Calculated properties

When YFI2 (space group P6_3/mmc) ((11-20) in-plane biaxial strain of +1.5%) is calculated with rVV10, the minimum optical phonon frequency ω_min at the Γ point (imaginary modes negative) is 14.23 cm⁻¹.